CoPdPtAu in P4mm was studied in r²SCAN, where its cell volume per atom equals 14.9 Å3/atom. Within r²SCAN+rVV10, C14H14Cl2N2O4Pt in C2/c is found to have a N-site Vzz of -3.61 ×10²¹ V/m², an EFG asymmetry (N) of 0.19, an abs(CQ) for N of 1.78 MHz, a maximum nitrogen nuclear quadrupole resonance (NQR) frequency of 1.42 MHz, a Cl-site Vzz of 20.0 ×10²¹ V/m² and an EFG asymmetry (Cl) of 0.11. Ca2BiPtO6 in P2_1/c was studied in r²SCAN, where its number of 6s electrons per bismuth atom in filled states equals 1.5, its Bi 6s-band center vs. EF (occupied states) equals -9.04 eV, its number of 6p electrons per bismuth atom in filled states equals 1.2, its Bi 6p-band center vs. EF (occupied states) equals -5.10 eV, its number of 5d electrons per platinum atom in filled states equals 7.6 and its Pt 5d-band center vs. EF (occupied states) equals -4.09 eV. Within r²SCAN+rVV10, AgPb2Br5 in C2/c is found to have an incompressibility of 36 GPa. Within r²SCAN, NH4FrF2 in Pnma is found to have a ⟨q_Bader⟩(Fr) of 0.93 e, a ⟨q_Bader⟩(N) of -1.30 e, a ⟨q_Bader⟩(H) of 0.52 e and a ⟨q_Bader⟩(F) of -0.86 e. Within r²SCAN+rVV10, Lu6IrBr10 in P-1 is found to have a cell volume per atom of 29.4 Å3/atom. Within r²SCAN, Zr3Ru2In in P4/mmm is found to have a ρ × λ (worst axis) of 24.5 ×10⁻¹⁶ Ω m². triphylite (lithium iron phosphate) was studied in r²SCAN+U, where its theoretical smallest valence-to-conduction band separation at the same k-point equals 3.46 eV. ZrTaAl4 in F-43m was studied in r²SCAN, where its partial DOS of Zr 4d states at EF per eV and Zr atom equals 0.83, its partial DOS of Ta 5d states at EF per eV and Ta atom equals 0.65 and its partial DOS of Al 3p states at EF per eV and Al atom equals 0.11. Within r²SCAN+rVV10, C24H12Br2F8N6O2 in P-1 is found to have a hole effective mass along [011] of 5.2 m_0 and an effective mass of holes in a direction inclined at 8° to [110] of 33 m_0. Rb2FeI4 in P2_1 was studied in r²SCAN+U+rVV10, where its number of 4p electrons per rubidium atom in filled states equals 6.0, its barycentre of the filled part of the Rb 4p band referenced to the valence band edge Ev equals -10.13 eV, its number of 3d electrons per iron atom in filled states equals 6.3, its barycentre of the filled part of the Fe 3d band referenced to the valence band edge Ev equals -3.84 eV, its number of 5p electrons per iodine atom in filled states equals 5.6 and its barycentre of the filled part of the I 5p band referenced to the valence band edge Ev equals -1.36 eV. Within r²SCAN+rVV10, SrLa5Te8 in I-4 is found to have a plasma energy ħω_p of 1.42 eV, a r.m.s. Fermi speed of 1.99 ×10⁵ m/s, a ρλ of 50.3 ×10⁻¹⁶ Ω m², a minimum unscreened plasma frequency of 1.35 eV, an ωp,max of 1.54 eV and a figure of merit ρλ along the optimal transport axis of 45.2 ×10⁻¹⁶ Ω m².